Simulation summary

We ran ωB97M-V/C-PCM//B3LYP-D4 on the aqueous cleavage of the Si-N bond of Si(OH)3-NH2 (a cluster model of silicon nitride) by OH⁻ (4 further explicit waters, etchant at 1 mol/L, an alternative to the lowest path found, associative path) (remark: this method missed its lab check; ωB97M-V's Si-N barriers are far below those from measured etch rates) and found that its Gibbs energy barrier at 25 °C (largest rise from the reactants or any minimum reached first) is 58.8 kJ/mol.

When the aqueous oxidation of the Ge-H bond of Ge(GeH3)2F-H (a cluster model of germanium) by peracetic acid (3 further explicit waters, etchant at 1 mol/L, an alternative to the lowest path found, one-step oxidation) is calculated with ωB97M-V/SMD//B3LYP-D4 (remark: this method missed its lab check; probably too high, as this functional overestimates saddles with a long O-O bond; ωB97M-V's barriers for Ge and SiGe are far above those from measured etch rates), the Gibbs energy barrier at 25 °C (largest rise from the reactants or any minimum reached first) is 128.8 kJ/mol.